Relaxed structures from a DFT study of Ti at the coincidence interface of Ru(0001) with β-Si3N4(0001)

They can include metastable forms and reference structures, such as a clean host or a free molecule. Learned potentials proposed many of the starting structures, and made any amorphous part.

A periodic cell (N96Ru149Si72Ti), relaxed in r2SCAN with the first 67 atoms held:
318
Lattice="13.5215 0 0 -6.7608 11.71 0 0 0 24.551" pbc="T T T"
Ru 2.24 0.791 0.638
Ru 4.955 5.45 0.638
Ru -3.128 5.488 0.618
Ru -0.438 5.472 0.638
Ru 6.314 7.772 0.618
Ru -3.189 10.163 0.618
Ru 4.944 0.763 0.735
Ru -0.457 0.888 0.662
Ru -1.814 3.144 0.735
Ru 6.22 3.066 0.662
Ru 9.002 3.11 0.68
Ru 7.588 5.405 0.707
Ru -1.715 7.775 0.707
Ru 0.995 7.759 0.662
Ru 3.627 7.806 0.735
Ru -0.434 10.147 0.68
Ru -5.877 10.243 0.707
Ru 4.95 10.166 0.68
Ru 7.614 0.785 0.839
Ru 10.392 0.82 0.839
Ru 3.578 3.05 0.823
Ru 0.849 3.183 0.823
Ru 2.329 5.48 0.823
Ru -4.508 7.808 0.788
Ru 2.273 10.108 0.839
N 11.282 1.07 21.818
N 2.063 1.39 21.819
N 6.953 1.432 21.818
N 4.525 4.998 21.819
N 0.169 5.326 21.819
N 8.827 5.316 21.804
N -2.257 8.893 21.804
N 2.044 9.211 21.818
N 6.948 9.215 21.804
Si 9.543 3.704 21.879
Si -1.563 5.524 21.944
Si 5.563 6.399 21.944
Si 5.194 9.401 21.879
Si -1.219 10.318 21.879
Si -4.003 11.5 21.944
N 4.497 0.027 22.009
Si 5.221 1.648 21.953
Si -1.186 2.462 21.953
N -2.228 3.9 22.009
Si 2.723 7.603 21.953
N 4.488 7.787 22.009
N 9.013 0.001 23.216
Si 10.805 0.17 23.215
Si 7.971 1.469 23.215
N 8.974 2.833 23.203
N 2.252 3.904 23.213
Si 8.375 6.158 23.232
N -4.508 7.808 23.184
Si -2.761 8.08 23.232
Si 7.904 9.185 23.232
Si 1.502 10.075 23.215
N -0.181 10.261 23.203
N 4.724 10.329 23.203
Si 1.597 2.174 23.281
Si 4.079 4.202 23.281
Si 1.082 5.337 23.281
N -0.166 2.264 23.372
N 4.882 2.631 23.372
N -2.109 6.414 23.38
N 6.606 6.427 23.38
N 2.041 6.818 23.372
N -4.501 10.583 23.38
Ru 10.34 3.921 2.737
Ru 4.986 8.602 2.737
Ru -1.803 10.902 2.742
Ru 0.92 1.539 2.785
Ru 3.59 1.505 2.809
Ru 6.29 1.57 2.786
Ru 11.734 1.579 2.786
Ru -0.495 3.941 2.804
Ru 2.255 3.906 2.824
Ru 4.969 3.927 2.777
Ru 7.65 3.89 2.762
Ru -1.826 6.236 2.843
Ru 0.879 6.245 2.779
Ru 9.012 6.202 2.757
Ru 3.657 6.265 2.81
Ru 6.312 6.27 2.842
Ru -3.115 8.605 2.755
Ru -0.431 8.587 2.764
Ru 2.258 8.567 2.787
Ru 7.624 8.612 2.755
Ru -4.485 10.919 2.848
Ru 6.3 10.947 2.771
Ru 8.994 1.582 2.864
Ru 0.895 10.903 2.864
Ru 3.633 10.94 2.864
Ru 2.251 0.776 4.942
Ru 4.962 0.766 4.929
Ru 7.646 0.779 4.933
Ru 10.367 0.794 4.933
Ru 13.063 0.78 4.918
Ru 0.888 3.121 4.915
Ru 3.613 3.12 4.917
Ru 6.307 3.12 4.926
Ru 9.014 3.143 4.922
Ru 11.706 3.122 4.933
Ru -0.454 5.469 4.909
Ru 2.252 5.477 4.93
Ru 4.961 5.465 4.911
Ru 7.664 5.456 4.904
Ru 10.355 5.453 4.92
Ru -1.802 7.813 4.903
Ru 0.901 7.805 4.928
Ru 3.607 7.816 4.936
Ru 6.302 7.816 4.923
Ru 9.012 7.808 4.902
Ru -3.137 10.141 4.909
Ru -0.474 10.142 4.926
Ru 2.26 10.136 4.933
Ru 4.972 10.136 4.926
Ru 7.644 10.147 4.896
Ru 9.018 6.264 7.045
Ru -3.168 8.581 7.047
Ru 7.671 8.577 7.05
Ru 0.9 1.567 7.073
Ru 3.61 1.585 7.077
Ru 6.312 1.583 7.091
Ru 9.019 1.564 7.087
Ru 11.734 1.55 7.092
Ru -0.436 3.892 7.097
Ru 2.254 3.893 7.059
Ru 4.951 3.902 7.092
Ru 7.669 3.902 7.066
Ru 10.376 3.886 7.071
Ru 0.905 6.248 7.09
Ru 3.588 6.243 7.093
Ru 6.315 6.241 7.08
Ru -1.801 6.252 7.081
Ru -0.453 8.594 7.069
Ru 2.233 8.582 7.091
Ru 4.939 8.587 7.074
Ru -4.518 10.92 7.073
Ru 0.898 10.933 7.086
Ru 3.6 10.927 7.089
Ru 6.308 10.931 7.069
Ru -1.804 10.951 7.081
Ru 10.348 5.468 9.148
Ru 6.316 7.807 9.149
Ru -3.147 10.124 9.149
Ru 13.077 0.737 9.243
Ti 2.242 0.784 9.239
Ru 4.966 0.845 9.213
Ru 7.667 0.797 9.215
Ru 10.364 0.773 9.218
Ru -1.748 3.08 9.21
Ru 9.016 3.111 9.21
Ru 6.327 3.162 9.245
Ru -0.433 5.459 9.162
Ru 4.941 5.454 9.162
Ru 7.724 5.455 9.152
Ru 0.859 7.806 9.248
Ru 3.535 7.778 9.212
Ru 9.01 7.803 9.23
Ru -1.829 7.856 9.154
Ru 2.235 10.143 9.218
Ru 7.606 10.095 9.159
Ru -0.452 10.16 9.212
Ru 4.943 10.152 9.211
Ru 0.906 3.105 9.27
Ru 3.635 3.16 9.271
Ru 2.221 5.481 9.263
Ru -1.843 6.272 11.113
Ru 6.362 6.262 11.113
Ru -4.522 10.846 11.142
Ru 10.495 3.909 11.22
Ru 4.895 8.47 11.221
Ru -1.89 11.037 11.22
Ru 11.718 1.42 11.284
Ru 9.034 1.514 11.269
Ru 6.428 1.649 11.285
Ru 2.25 3.904 11.265
Ru 7.687 4 11.328
Ru 9.041 6.189 11.31
Ru -3.118 8.621 11.308
Ru -0.551 8.568 11.325
Ru 7.594 8.575 11.309
Ru 2.126 8.655 11.29
Ru 3.537 10.938 11.266
Ru 6.385 10.856 11.335
Ru 0.927 10.979 11.268
Ru 0.956 1.512 11.399
Ru 3.549 1.659 11.415
Ru -0.357 3.905 11.376
Ru 4.984 3.999 11.354
Ru 0.822 6.22 11.355
Ru 3.546 6.164 11.379
N 2.121 1.405 13.229
N 4.512 5.036 13.225
N 0.16 5.302 13.225
N 8.675 5.289 13.229
N -2.141 8.773 13.224
N 7.014 9.38 13.221
N 11.322 1.21 13.322
N 6.832 1.381 13.321
Si 5.126 1.552 13.331
Si -1.199 2.606 13.325
Si 9.386 3.727 13.313
Si -1.575 5.588 13.286
Si 5.636 6.387 13.285
Si 2.874 7.557 13.33
N 2.166 9.122 13.323
Si 5.304 9.54 13.308
Si -1.142 10.168 13.309
Si -4.038 11.465 13.288
N 11.15 3.975 13.358
N 4.642 7.886 13.358
N -2.242 11.57 13.364
N 2.261 3.912 14.525
N 9.023 0.004 14.554
Si 10.774 0.258 14.628
Si 7.928 1.392 14.629
Si 1.579 2.303 14.624
Si 3.996 4.121 14.619
Si 1.209 5.309 14.62
Si 8.287 6.211 14.64
N -4.501 7.814 14.575
Si -2.746 7.976 14.637
Si 8.003 9.253 14.637
Si 1.607 10.07 14.628
N -0.168 2.521 14.725
N 4.68 2.498 14.721
N 8.942 2.833 14.71
N -2.04 6.394 14.745
N 6.563 6.387 14.746
N 2.275 6.707 14.725
N -0.149 10.229 14.708
N 4.751 10.368 14.707
N -4.506 10.657 14.747
N 4.524 0.007 16.112
N 11.275 1.06 16.115
N 2.03 1.437 16.101
N 6.979 1.428 16.114
Si 5.229 1.628 16.142
Si -1.199 2.477 16.142
Si 9.504 3.715 16.119
N 11.27 3.897 16.112
N 4.516 4.944 16.098
N 0.233 5.346 16.098
N 8.788 5.333 16.092
Si -1.529 5.513 16.144
Si 5.543 6.385 16.145
Si 2.75 7.619 16.144
N 4.506 7.819 16.112
N -2.24 8.849 16.09
N 2.047 9.234 16.116
N 6.99 9.252 16.088
Si 5.231 9.439 16.116
Si -1.196 10.278 16.117
Si -3.997 11.537 16.147
N 9.019 0.004 17.531
Si 10.776 0.197 17.538
Si 7.972 1.428 17.539
Si 1.543 2.292 17.541
N 2.257 3.908 17.523
Si 4.014 4.096 17.538
Si 1.215 5.334 17.539
Si 8.3 6.195 17.529
N -4.503 7.81 17.518
Si -2.746 7.997 17.527
Si 7.978 9.24 17.527
Si 1.547 10.095 17.539
N -0.216 2.463 17.582
N 4.745 2.488 17.58
N 9 2.87 17.555
N -2.012 6.385 17.578
N 6.537 6.365 17.579
N 2.243 6.771 17.582
N -0.216 10.265 17.555
N 4.749 10.296 17.553
N -4.515 10.682 17.578
N 4.507 0.005 19.029
N 11.289 1.038 18.982
N 2.019 1.425 18.985
N 6.983 1.453 18.981
Si 5.223 1.623 19.026
Si -1.206 2.478 19.026
Si 9.515 3.717 18.99
N -2.249 3.907 19.029
N 4.523 4.942 18.983
N 8.778 5.328 18.968
N 0.225 5.352 18.982
Si -1.536 5.522 19.022
Si 5.551 6.381 19.023
Si 2.75 7.617 19.027
N 4.508 7.806 19.029
N -2.237 8.844 18.967
N 2.016 9.227 18.982
N 6.986 9.256 18.966
Si 5.223 9.424 18.988
Si -1.211 10.287 18.989
Si -4.009 11.525 19.024
N 9.015 0.002 20.439
Si 10.777 0.182 20.407
Si 7.977 1.438 20.408
Si 1.54 2.288 20.419
N 9.019 2.868 20.419
N 2.254 3.906 20.442
Si 4.012 4.096 20.418
Si 1.21 5.333 20.418
Si 8.298 6.196 20.397
N -4.507 7.809 20.417
Si -2.752 7.994 20.396
Si 7.976 9.236 20.397
Si 1.529 10.095 20.408
N -0.23 10.282 20.42
N 4.734 10.275 20.419
N -0.216 2.464 20.471
N 4.737 2.487 20.47
N -2.029 6.383 20.466
N 6.541 6.375 20.467
N 2.241 6.764 20.47
N -4.512 10.667 20.466

A periodic cell (N96Ru149Si72Ti), relaxed in r2SCAN with the first 67 atoms held:
318
Lattice="13.5215 0 0 -6.7608 11.71 0 0 0 24.551" pbc="T T T"
Ru 2.24 0.791 0.638
Ru 4.955 5.45 0.638
Ru -3.128 5.488 0.618
Ru -0.438 5.472 0.638
Ru 6.314 7.772 0.618
Ru -3.189 10.163 0.618
Ru 4.944 0.763 0.735
Ru -0.457 0.888 0.662
Ru -1.814 3.144 0.735
Ru 6.22 3.066 0.662
Ru 9.002 3.11 0.68
Ru 7.588 5.405 0.707
Ru -1.715 7.775 0.707
Ru 0.995 7.759 0.662
Ru 3.627 7.806 0.735
Ru -0.434 10.147 0.68
Ru -5.877 10.243 0.707
Ru 4.95 10.166 0.68
Ru 7.614 0.785 0.839
Ru 10.392 0.82 0.839
Ru 3.578 3.05 0.823
Ru 0.849 3.183 0.823
Ru 2.329 5.48 0.823
Ru -4.508 7.808 0.788
Ru 2.273 10.108 0.839
N 11.282 1.07 21.818
N 2.063 1.39 21.819
N 6.953 1.432 21.818
N 4.525 4.998 21.819
N 0.169 5.326 21.819
N 8.827 5.316 21.804
N -2.257 8.893 21.804
N 2.044 9.211 21.818
N 6.948 9.215 21.804
Si 9.543 3.704 21.879
Si -1.563 5.524 21.944
Si 5.563 6.399 21.944
Si 5.194 9.401 21.879
Si -1.219 10.318 21.879
Si -4.003 11.5 21.944
N 4.497 0.027 22.009
Si 5.221 1.648 21.953
Si -1.186 2.462 21.953
N -2.228 3.9 22.009
Si 2.723 7.603 21.953
N 4.488 7.787 22.009
N 9.013 0.001 23.216
Si 10.805 0.17 23.215
Si 7.971 1.469 23.215
N 8.974 2.833 23.203
N 2.252 3.904 23.213
Si 8.375 6.158 23.232
N -4.508 7.808 23.184
Si -2.761 8.08 23.232
Si 7.904 9.185 23.232
Si 1.502 10.075 23.215
N -0.181 10.261 23.203
N 4.724 10.329 23.203
Si 1.597 2.174 23.281
Si 4.079 4.202 23.281
Si 1.082 5.337 23.281
N -0.166 2.264 23.372
N 4.882 2.631 23.372
N -2.109 6.414 23.38
N 6.606 6.427 23.38
N 2.041 6.818 23.372
N -4.501 10.583 23.38
Ru 10.341 3.921 2.737
Ru 4.984 8.606 2.743
Ru -1.803 10.9 2.737
Ru 0.917 1.543 2.778
Ru 3.597 1.509 2.807
Ru 6.29 1.57 2.789
Ru 11.734 1.577 2.793
Ru -0.492 3.939 2.808
Ru 2.255 3.905 2.82
Ru 4.969 3.926 2.78
Ru 7.651 3.891 2.762
Ru -1.825 6.236 2.845
Ru 0.88 6.246 2.78
Ru 9.014 6.203 2.757
Ru 3.658 6.264 2.807
Ru 6.314 6.268 2.839
Ru -3.115 8.608 2.759
Ru -0.431 8.588 2.765
Ru 2.26 8.568 2.792
Ru 7.625 8.615 2.765
Ru -4.484 10.916 2.84
Ru 6.299 10.945 2.769
Ru 8.993 1.585 2.861
Ru 0.893 10.903 2.86
Ru 3.638 10.938 2.865
Ru -0.455 0.789 4.918
Ru 2.251 0.777 4.909
Ru 4.962 0.771 4.935
Ru 7.649 0.778 4.931
Ru 10.371 0.798 4.927
Ru 0.89 3.119 4.925
Ru 3.619 3.115 4.927
Ru 6.31 3.12 4.927
Ru 9.015 3.144 4.924
Ru 11.709 3.121 4.935
Ru -0.452 5.469 4.909
Ru 2.254 5.479 4.927
Ru 4.963 5.465 4.909
Ru 7.667 5.456 4.905
Ru 10.356 5.455 4.923
Ru -1.8 7.815 4.905
Ru 0.904 7.806 4.928
Ru 3.605 7.814 4.929
Ru 6.31 7.816 4.914
Ru 9.012 7.808 4.907
Ru -3.141 10.146 4.922
Ru -0.471 10.141 4.925
Ru 2.259 10.133 4.921
Ru 7.655 10.145 4.896
Ru 4.973 10.137 4.954
Ru 2.259 3.905 7.043
Ru 9.021 6.262 7.046
Ru -3.169 8.587 7.047
Ru 11.741 1.541 7.097
Ru 0.904 1.569 7.091
Ru 3.612 1.582 7.095
Ru 6.32 1.582 7.093
Ru 9.022 1.564 7.091
Ru -0.433 3.893 7.093
Ru 4.956 3.903 7.092
Ru 7.673 3.901 7.068
Ru 10.375 3.888 7.072
Ru 0.91 6.244 7.089
Ru 3.592 6.24 7.1
Ru 6.321 6.239 7.083
Ru -1.798 6.254 7.08
Ru -0.45 8.597 7.067
Ru 2.247 8.586 7.096
Ru 4.949 8.588 7.061
Ru 7.667 8.582 7.058
Ru -4.508 10.925 7.085
Ru -1.792 10.945 7.071
Ru 0.901 10.934 7.088
Ru 3.606 10.927 7.084
Ru 6.316 10.931 7.053
Ru 10.355 5.468 9.149
Ru -0.426 0.763 9.241
Ru 2.252 0.803 9.162
Ru 7.665 0.794 9.219
Ru 10.379 0.791 9.219
Ru 4.968 0.853 9.212
Ru -1.743 3.085 9.21
Ru 9.016 3.113 9.217
Ru 6.328 3.158 9.249
Ru -0.427 5.457 9.161
Ru 4.944 5.451 9.169
Ru 7.73 5.451 9.153
Ru -4.505 7.804 9.236
Ru 0.862 7.803 9.246
Ru 3.536 7.775 9.218
Ru 6.329 7.802 9.158
Ru -1.826 7.862 9.152
Ru -3.145 10.134 9.152
Ru 2.228 10.136 9.217
Ru 7.625 10.1 9.17
Ru -0.449 10.158 9.213
Ru 0.906 3.095 9.261
Ru 3.637 3.139 9.265
Ru 2.222 5.476 9.266
Ti 4.938 10.159 9.303
Ru 6.375 6.246 11.124
Ru -1.837 6.275 11.111
Ru -4.502 10.882 11.111
Ru 10.501 3.911 11.223
Ru -1.87 11.039 11.226
Ru 11.731 1.415 11.284
Ru 9.045 1.518 11.267
Ru 6.434 1.638 11.29
Ru 2.255 3.896 11.262
Ru 7.693 3.997 11.333
Ru 9.047 6.186 11.308
Ru 4.898 8.406 11.252
Ru -3.11 8.639 11.309
Ru -0.545 8.565 11.324
Ru 7.594 8.595 11.3
Ru 2.137 8.651 11.283
Ru 3.542 10.934 11.287
Ru 0.926 10.97 11.259
Ru 0.973 1.507 11.353
Ru 3.569 1.653 11.382
Ru -0.343 3.902 11.383
Ru 4.973 3.983 11.362
Ru 3.537 6.144 11.393
Ru 0.823 6.215 11.355
Ru 6.423 10.875 11.397
N 2.102 1.387 13.224
N 4.51 5.03 13.226
N 0.15 5.296 13.222
N 8.666 5.286 13.227
N -2.154 8.767 13.228
N 7.001 9.391 13.218
N 11.307 1.208 13.316
N 6.817 1.387 13.323
Si 5.107 1.552 13.332
Si -1.214 2.608 13.325
Si 9.377 3.724 13.312
Si -1.584 5.588 13.285
Si 5.626 6.389 13.289
Si 2.873 7.557 13.333
N 2.166 9.125 13.319
Si 5.288 9.545 13.301
Si -1.153 10.161 13.313
Si -4.044 11.451 13.286
N 11.14 3.976 13.361
N 4.637 7.89 13.388
N -2.25 11.565 13.362
N 2.252 3.905 14.519
N 9.012 0.003 14.551
Si 10.764 0.258 14.628
Si 7.916 1.392 14.628
Si 1.567 2.295 14.618
Si 3.988 4.117 14.621
Si 1.202 5.304 14.618
Si 8.277 6.207 14.64
N 9.009 7.81 14.574
Si -2.758 7.973 14.64
Si 7.991 9.25 14.634
Si 1.601 10.068 14.626
N -0.179 2.517 14.722
N 4.667 2.494 14.726
N 8.933 2.831 14.709
N -2.048 6.392 14.746
N 6.555 6.383 14.749
N 2.266 6.705 14.725
N -0.156 10.224 14.708
N 4.741 10.37 14.707
N -4.511 10.649 14.746
N 4.517 0.003 16.112
N 11.266 1.06 16.114
N 2.021 1.432 16.097
N 6.971 1.426 16.115
Si 5.221 1.625 16.144
Si -1.206 2.475 16.142
Si 9.498 3.713 16.118
N 11.263 3.895 16.111
N 4.508 4.942 16.099
N 0.226 5.342 16.097
N 8.782 5.331 16.091
Si -1.536 5.51 16.144
Si 5.535 6.383 16.147
Si 2.743 7.616 16.145
N 4.498 7.816 16.119
N -2.247 8.847 16.091
N 2.041 9.232 16.114
N 6.982 9.25 16.087
Si 5.222 9.438 16.115
Si -1.202 10.275 16.117
Si -4.004 11.533 16.145
N 9.013 0.002 17.53
Si 10.771 0.196 17.538
Si 7.967 1.427 17.539
Si 1.537 2.289 17.538
N 2.252 3.905 17.521
Si 4.009 4.094 17.539
Si 1.21 5.332 17.538
Si 8.296 6.193 17.529
N -4.509 7.809 17.517
Si -2.751 7.995 17.528
Si 7.971 9.238 17.526
Si 1.542 10.093 17.538
N -0.221 2.461 17.58
N 4.74 2.485 17.582
N 8.995 2.868 17.555
N -2.016 6.383 17.578
N 6.532 6.362 17.58
N 2.237 6.769 17.582
N -0.22 10.262 17.554
N 4.744 10.295 17.553
N -4.52 10.68 17.578
N 4.504 0.003 19.029
N 11.286 1.037 18.981
N 2.016 1.424 18.983
N 6.98 1.452 18.982
Si 5.219 1.621 19.027
Si -1.209 2.477 19.026
Si 9.512 3.716 18.989
N -2.252 3.906 19.029
N 4.519 4.941 18.983
N 0.221 5.35 18.983
N 8.776 5.327 18.968
Si -1.539 5.521 19.023
Si 5.547 6.38 19.023
Si 2.746 7.616 19.027
N 4.505 7.805 19.031
N -2.241 8.843 18.967
N 2.013 9.226 18.981
N 6.983 9.255 18.966
Si 5.219 9.423 18.988
Si -1.214 10.286 18.989
Si -4.013 11.524 19.022
N 9.013 0.001 20.439
Si 10.776 0.182 20.408
Si 7.976 1.438 20.408
Si 1.538 2.287 20.418
N 9.017 2.868 20.42
N 2.252 3.905 20.442
Si 4.01 4.095 20.418
Si 1.208 5.332 20.418
Si 8.296 6.196 20.397
N -4.509 7.808 20.417
Si -2.754 7.994 20.397
Si 7.974 9.235 20.396
Si 1.527 10.094 20.408
N -0.232 10.282 20.42
N 4.733 10.275 20.419
N -0.217 2.463 20.47
N 4.735 2.487 20.471
N -2.03 6.383 20.467
N 6.54 6.374 20.467
N 2.239 6.764 20.471
N -4.513 10.667 20.466

A periodic cell (N96Ru149Si72Ti), relaxed in r2SCAN with the first 67 atoms held:
318
Lattice="13.5215 0 0 -6.7608 11.71 0 0 0 24.551" pbc="T T T"
Ru 2.24 0.791 0.638
Ru 4.955 5.45 0.638
Ru -3.128 5.488 0.618
Ru -0.438 5.472 0.638
Ru 6.314 7.772 0.618
Ru -3.189 10.163 0.618
Ru 4.944 0.763 0.735
Ru -0.457 0.888 0.662
Ru -1.814 3.144 0.735
Ru 6.22 3.066 0.662
Ru 9.002 3.11 0.68
Ru 7.588 5.405 0.707
Ru -1.715 7.775 0.707
Ru 0.995 7.759 0.662
Ru 3.627 7.806 0.735
Ru -0.434 10.147 0.68
Ru -5.877 10.243 0.707
Ru 4.95 10.166 0.68
Ru 7.614 0.785 0.839
Ru 10.392 0.82 0.839
Ru 3.578 3.05 0.823
Ru 0.849 3.183 0.823
Ru 2.329 5.48 0.823
Ru -4.508 7.808 0.788
Ru 2.273 10.108 0.839
N 11.282 1.07 21.818
N 2.063 1.39 21.819
N 6.953 1.432 21.818
N 4.525 4.998 21.819
N 0.169 5.326 21.819
N 8.827 5.316 21.804
N -2.257 8.893 21.804
N 2.044 9.211 21.818
N 6.948 9.215 21.804
Si 9.543 3.704 21.879
Si -1.563 5.524 21.944
Si 5.563 6.399 21.944
Si 5.194 9.401 21.879
Si -1.219 10.318 21.879
Si -4.003 11.5 21.944
N 4.497 0.027 22.009
Si 5.221 1.648 21.953
Si -1.186 2.462 21.953
N -2.228 3.9 22.009
Si 2.723 7.603 21.953
N 4.488 7.787 22.009
N 9.013 0.001 23.216
Si 10.805 0.17 23.215
Si 7.971 1.469 23.215
N 8.974 2.833 23.203
N 2.252 3.904 23.213
Si 8.375 6.158 23.232
N -4.508 7.808 23.184
Si -2.761 8.08 23.232
Si 7.904 9.185 23.232
Si 1.502 10.075 23.215
N -0.181 10.261 23.203
N 4.724 10.329 23.203
Si 1.597 2.174 23.281
Si 4.079 4.202 23.281
Si 1.082 5.337 23.281
N -0.166 2.264 23.372
N 4.882 2.631 23.372
N -2.109 6.414 23.38
N 6.606 6.427 23.38
N 2.041 6.818 23.372
N -4.501 10.583 23.38
Ru 10.344 3.921 2.742
Ru 4.986 8.603 2.737
Ru -1.803 10.901 2.737
Ru 0.914 1.544 2.785
Ru 3.597 1.51 2.807
Ru 6.291 1.571 2.788
Ru 11.735 1.583 2.793
Ru -0.494 3.939 2.807
Ru 2.256 3.906 2.82
Ru 4.968 3.927 2.779
Ru 7.649 3.891 2.76
Ru -1.826 6.235 2.845
Ru 0.879 6.247 2.779
Ru 9.011 6.204 2.756
Ru 3.657 6.265 2.809
Ru 6.313 6.27 2.842
Ru -3.115 8.609 2.757
Ru -0.431 8.589 2.764
Ru 2.259 8.567 2.785
Ru 7.625 8.614 2.756
Ru -4.486 10.917 2.843
Ru 6.301 10.945 2.761
Ru 8.994 1.582 2.866
Ru 0.895 10.903 2.865
Ru 3.633 10.939 2.861
Ru -0.449 0.781 4.916
Ru 2.251 0.778 4.91
Ru 4.961 0.773 4.935
Ru 7.647 0.78 4.935
Ru 10.366 0.797 4.923
Ru 0.889 3.114 4.92
Ru 3.62 3.115 4.928
Ru 6.308 3.122 4.928
Ru 9.013 3.142 4.915
Ru -0.458 5.474 4.904
Ru 2.252 5.481 4.927
Ru 4.961 5.464 4.911
Ru 7.666 5.457 4.904
Ru 10.356 5.458 4.911
Ru -4.509 7.809 4.904
Ru -1.8 7.816 4.903
Ru 0.904 7.809 4.927
Ru 3.608 7.818 4.935
Ru 6.303 7.82 4.92
Ru -3.143 10.146 4.921
Ru -0.47 10.141 4.926
Ru 2.26 10.135 4.933
Ru 4.974 10.136 4.922
Ru 7.651 10.149 4.904
Ru 11.709 3.126 4.958
Ru 2.255 3.906 7.044
Ru 9.019 6.266 7.047
Ru -3.17 8.587 7.046
Ru 7.674 8.578 7.045
Ru 0.894 1.572 7.093
Ru 3.613 1.582 7.093
Ru 6.314 1.585 7.091
Ru 9.029 1.568 7.096
Ru 11.738 1.553 7.079
Ru -0.434 3.897 7.072
Ru 4.956 3.902 7.09
Ru 7.67 3.902 7.073
Ru 10.367 3.897 7.063
Ru 0.908 6.248 7.094
Ru 3.588 6.241 7.094
Ru 6.318 6.243 7.08
Ru -1.795 6.251 7.084
Ru -0.452 8.598 7.067
Ru 2.236 8.582 7.091
Ru 4.943 8.593 7.073
Ru -4.511 10.928 7.081
Ru -1.794 10.947 7.074
Ru 0.9 10.936 7.087
Ru 3.604 10.927 7.091
Ru 6.305 10.924 7.068
Ru -3.169 5.488 9.142
Ru -0.408 0.737 9.245
Ru 2.252 0.807 9.162
Ru 7.666 0.797 9.217
Ru 10.368 0.766 9.222
Ru 4.966 0.854 9.214
Ru 9.016 3.105 9.217
Ru -0.433 5.467 9.173
Ru 4.94 5.453 9.163
Ru 7.724 5.46 9.154
Ru -4.51 7.811 9.232
Ru 3.541 7.777 9.213
Ru 6.32 7.815 9.152
Ru -1.828 7.863 9.156
Ru -3.151 10.134 9.15
Ru 2.235 10.14 9.216
Ru 7.623 10.092 9.152
Ru -0.446 10.16 9.21
Ru 4.946 10.153 9.212
Ti -1.764 3.078 9.257
Ru 0.905 3.076 9.257
Ru 3.639 3.14 9.262
Ru 6.324 3.163 9.25
Ru 2.227 5.483 9.263
Ru 0.862 7.807 9.252
Ru -1.839 6.27 11.115
Ru 6.361 6.267 11.113
Ru -4.517 10.878 11.11
Ru 10.499 3.913 11.236
Ru 4.899 8.475 11.223
Ru -1.873 11.041 11.222
Ru 11.724 1.366 11.315
Ru 9.062 1.518 11.269
Ru 6.432 1.643 11.29
Ru 2.258 3.905 11.252
Ru 7.687 4.012 11.331
Ru 9.04 6.199 11.305
Ru -3.118 8.641 11.313
Ru -0.548 8.576 11.325
Ru 7.6 8.591 11.315
Ru 2.13 8.657 11.295
Ru 6.383 10.849 11.322
Ru 3.542 10.922 11.266
Ru 0.923 10.975 11.264
Ru 0.964 1.512 11.356
Ru 3.57 1.659 11.382
Ru -0.283 3.933 11.425
Ru 4.974 3.994 11.358
Ru 0.832 6.235 11.364
Ru 3.549 6.166 11.381
N 2.101 1.389 13.222
N 4.511 5.029 13.224
N 0.151 5.324 13.238
N 8.665 5.28 13.221
N -2.153 8.767 13.227
N 7.008 9.36 13.232
N 11.303 1.229 13.345
N 6.816 1.384 13.323
Si 5.107 1.55 13.332
Si -1.211 2.618 13.318
Si 9.386 3.72 13.309
Si -1.585 5.583 13.291
Si 5.631 6.383 13.285
Si 2.869 7.552 13.336
N 2.159 9.115 13.327
Si 5.301 9.534 13.315
Si -1.154 10.163 13.313
Si -4.05 11.45 13.283
N 11.145 3.976 13.369
N 4.637 7.881 13.361
N -2.254 11.563 13.358
N 2.252 3.907 14.522
N 9.014 0.001 14.552
Si 10.767 0.258 14.633
Si 7.919 1.391 14.628
Si 1.566 2.297 14.618
Si 3.988 4.116 14.62
Si 1.203 5.307 14.627
Si 8.281 6.2 14.637
N 9.015 7.803 14.578
Si -2.754 7.97 14.642
Si 7.997 9.241 14.643
Si 1.6 10.067 14.63
N -0.177 2.52 14.723
N 4.668 2.493 14.726
N 8.931 2.832 14.709
N 6.558 6.38 14.746
N 2.274 6.702 14.731
N -0.157 10.225 14.709
N 4.746 10.365 14.71
N -4.512 10.647 14.746
N -2.051 6.389 14.75
N 4.518 0.003 16.111
N 11.269 1.056 16.121
N 2.022 1.432 16.097
N 6.972 1.424 16.115
Si 5.222 1.624 16.144
Si -1.205 2.473 16.14
Si 9.499 3.71 16.118
N 11.264 3.893 16.117
N 4.511 4.94 16.098
N 0.227 5.344 16.103
N 8.783 5.328 16.091
Si -1.536 5.508 16.148
Si 5.538 6.381 16.145
Si 2.747 7.616 16.147
N 4.503 7.816 16.114
N -2.245 8.846 16.092
N 2.042 9.231 16.117
N 6.985 9.246 16.094
Si 5.227 9.436 16.12
Si -1.202 10.274 16.119
Si -4.004 11.532 16.144
N 9.014 0.001 17.532
Si 10.772 0.194 17.542
Si 7.968 1.426 17.539
Si 1.538 2.288 17.538
N 2.253 3.905 17.523
Si 4.01 4.093 17.539
Si 1.211 5.332 17.542
Si 8.297 6.191 17.528
N -4.507 7.808 17.52
Si -2.749 7.994 17.529
Si 7.975 9.237 17.53
Si 1.543 10.092 17.54
N -0.22 2.46 17.581
N 4.741 2.485 17.582
N 8.995 2.867 17.555
N -2.016 6.382 17.581
N 6.534 6.362 17.579
N 2.24 6.768 17.584
N -0.22 10.262 17.555
N 4.745 10.293 17.556
N -4.518 10.679 17.578
N 4.505 0.003 19.029
N 11.287 1.036 18.984
N 2.017 1.423 18.983
N 6.981 1.451 18.982
Si 5.22 1.621 19.027
Si -1.208 2.477 19.026
Si 9.513 3.715 18.989
N -2.251 3.905 19.031
N 4.52 4.94 18.983
N 0.222 5.35 18.985
N 8.776 5.326 18.968
Si -1.538 5.52 19.024
Si 5.548 6.379 19.023
Si 2.748 7.616 19.029
N 4.506 7.804 19.031
N -2.24 8.843 18.968
N 2.013 9.225 18.983
N 6.984 9.255 18.968
Si 5.221 9.421 18.99
Si -1.213 10.286 18.99
Si -4.012 11.524 19.023
N 9.013 0.001 20.441
Si 10.776 0.181 20.409
Si 7.976 1.438 20.408
Si 1.538 2.287 20.418
N 9.018 2.867 20.42
N 2.253 3.904 20.442
Si 4.011 4.095 20.418
Si 1.209 5.332 20.419
Si 8.297 6.195 20.397
N -4.508 7.808 20.418
Si -2.753 7.993 20.397
Si 7.976 9.235 20.398
Si 1.528 10.094 20.409
N -0.231 10.281 20.42
N 4.733 10.274 20.42
N -0.217 2.463 20.471
N 4.736 2.486 20.471
N -2.03 6.383 20.468
N 6.54 6.374 20.467
N 2.24 6.763 20.472
N -4.512 10.667 20.467
